[r²SCAN+rVV10] trigonal CaZn₂Sb₂ (P-3m1, trigonal): ρ = 5.49 g/cm^3, decomposition energy (negative if stable) = -39 meV/atom, cohesive energy Ec = 2.79 eV atom⁻¹
[r²SCAN+rVV10] La4BiSe3 (Pm-3m): ρ = 6.85 g/cm^3, decomposition energy (negative if stable) = 51 meV/atom, cohesive energy Ec = 5.43 eV atom⁻¹, density of states at the Fermi level = 0.52 per eV per atom
[r²SCAN] orthorhombic InGaN₂ (Pna2₁, orthorhombic): ρ = 6.63 g/cm^3, decomposition energy (negative if stable) = 16 meV/atom, cohesive energy Ec = 4.06 eV atom⁻¹
[r²SCAN] monoclinic Pt₆AsS₁₁ (P2/m, monoclinic): ρ = 6.78 g/cm^3, decomposition energy (negative if stable) = 49 meV/atom, cohesive energy Ec = 4.27 eV atom⁻¹
[r²SCAN] rhombohedral Ra₆IrPt (R3, rhombohedral): ρ = 6.55 g/cm^3, decomposition energy (negative if stable) = -2 meV/atom, cohesive energy Ec = 3.02 eV atom⁻¹, density of states at the Fermi level = 0.72 per eV per atom
[optB86b-vdW] trigonal (NH₄)₃Pb₃BiTe₄F₄ (P3m1, trigonal): ρ = 5.27 g/cm^3, decomposition energy (negative if stable) = 16 meV/atom
[r²SCAN] tetragonal ZrGeO₄ (zirconium germanate) (I4₁/a, tetragonal): ρ = 6.02 g/cm^3, decomposition energy (negative if stable) = -15 meV/atom, cohesive energy Ec = 6.29 eV atom⁻¹
[r²SCAN+rVV10] orthorhombic Cu₂TiTe₃ (C222, orthorhombic): ρ = 5.96 g/cm^3, cohesive energy Ec = 3.87 eV atom⁻¹
[r²SCAN+rVV10] tetragonal LiCa₂SbO (P4/mmm, tetragonal): ρ = 3.81 g/cm^3, decomposition energy (negative if stable) = 54 meV/atom, cohesive energy Ec = 4.26 eV atom⁻¹
[r²SCAN] rhombohedral WTe₃O₁₂ (R-3, rhombohedral): ρ = 6.67 g/cm^3, decomposition energy (negative if stable) = 11 meV/atom, cohesive energy Ec = 4.32 eV atom⁻¹
[r²SCAN] rhombohedral Ti₃Co₂Cu₂Sb₄ (R-3m, rhombohedral): ρ = 7.21 g/cm^3, decomposition energy (negative if stable) = 80 meV/atom, cohesive energy Ec = 4.16 eV atom⁻¹, density of states at the Fermi level = 0.22 per eV per atom
[r²SCAN+rVV10] monoclinic Li₃LuAt₆ (C2, monoclinic): ρ = 6.49 g/cm^3, decomposition energy (negative if stable) = 33 meV/atom